PBE0-D3(BJ) predicts that the gas-phase reaction GeMe3(OEt) → GeMe3 + OEt (remark: not checked against measurements) has a bond dissociation enthalpy (BDE) at 298 K of 369.0 kJ/mol and an entropy change of the reaction at 298 K and 1 bar of 184 J/(mol K).

ωB97M(2)//PBE0-D3(BJ) predicts that the gas-phase reaction SnMe3(SiH3) → SnMe2(SiH3) + Me has a bond dissociation enthalpy (BDE) at 298 K of 290.2 kJ/mol.